Calculated properties

Calculations on Bi1 Br3 Cl3 Hg1 Rb1 [P1, No. 1] with DFT (PBEsol) yield a V/N of 35.8 Å^3/atom.